Calculated properties

Task: estimate the r²SCAN result for orthorhombic NaCaLaTe3 in Imm2.
Answer: D_calc 4.77 g/cm3, signed distance to the hull of all other phases (positive above) 8 meV per atom and cohesion energy 4.06 eV per atom

Task: estimate the r2SCAN+rVV10 result for chalcopyrite lithium aluminum ditelluride.
Answer: D_calc 4.05 g/cm3, signed distance to the hull of all other phases (positive above) -56 meV per atom and cohesion energy 3.42 eV per atom

Task: estimate the r2SCAN+rVV10 result for monoclinic ordered Ta0.5Nb0.5Te3 in Pm.
Answer: D_calc 7.71 g/cm3, signed distance to the hull of all other phases (positive above) 66 meV per atom, cohesion energy 4.10 eV per atom and density of states at the Fermi level 0.31 per eV per atom

Q: What does r2SCAN+rVV10 give for monoclinic LiGaSi2N4 in Pc?
A: The D_calc is 3.98 g/cm3, the signed distance to the hull of all other phases (positive above) is 0 meV per atom and the cohesion energy is 5.39 eV per atom.

Q: What does r2SCAN+rVV10 give for trigonal Cs4HgS2 in P3m1?
A: The D_calc is 4.20 g/cm3, the signed distance to the hull of all other phases (positive above) is 104 meV per atom and the cohesion energy is 2.43 eV per atom.

Task: estimate the r2SCAN+D4 result for triclinic (N2O4)(Br2) in P-1.
Answer: D_calc 2.73 g/cm3 and signed distance to the hull of all other phases (positive above) 29 meV per atom

Task: estimate the r²SCAN result for tetragonal Sc5Pt2Bi in I4/mcm.
Answer: D_calc 7.90 g/cm3, signed distance to the hull of all other phases (positive above) 36 meV per atom, cohesion energy 5.18 eV per atom and density of states at the Fermi level 0.92 per eV per atom

Q: What does r²SCAN give for tetragonal InBP2O8 in I-4?
A: The D_calc is 3.30 g/cm3, the signed distance to the hull of all other phases (positive above) is 74 meV per atom and the cohesion energy is 5.47 eV per atom.

Task: estimate the r²SCAN result for tetragonal Hf2P3Se in P4mm.
Answer: D_calc 8.49 g/cm3, signed distance to the hull of all other phases (positive above) 77 meV per atom, cohesion energy 5.31 eV per atom and density of states at the Fermi level 0.17 per eV per atom

Q: What does r2SCAN+rVV10 give for Nb2Se in P4/nmm?
A: The D_calc is 7.71 g/cm3, the signed distance to the hull of all other phases (positive above) is 7 meV per atom, the cohesion energy is 6.04 eV per atom and the density of states at the Fermi level is 0.61 per eV per atom.

Q: What does r²SCAN give for hexagonal BaGaGe in P-6m2?
A: The D_calc is 5.59 g/cm3, the signed distance to the hull of all other phases (positive above) is 9 meV per atom, the cohesion energy is 3.56 eV per atom and the density of states at the Fermi level is 0.42 per eV per atom.

Q: What does r2SCAN+D4 give for monoclinic WMo2S6 in Cm?
A: The D_calc is 5.77 g/cm3 and the signed distance to the hull of all other phases (positive above) is -2 meV per atom.

Q: What does r²SCAN give for Ca2CdP2 in Cmc21?
A: The D_calc is 3.56 g/cm3, the signed distance to the hull of all other phases (positive above) is -49 meV per atom and the cohesion energy is 3.49 eV per atom.

Q: What does r²SCAN give for tetragonal LuFe2B2 in I4/mmm (spin-restricted)?
A: The D_calc is 8.96 g/cm3, the cohesion energy is 5.48 eV per atom and the density of states at the Fermi level is 1.087 per eV per atom.

Q: What does r²SCAN give for monoclinic Ba3CaTi4O12 in Cm?
A: The D_calc is 5.45 g/cm3 and the cohesion energy is 6.45 eV per atom.

Q: What does PBEsol give for cubic AuTlPb in F-43m?
A: The D_calc is 12.58 g/cm3 and the density of states at the Fermi level is 0.42 per eV per atom.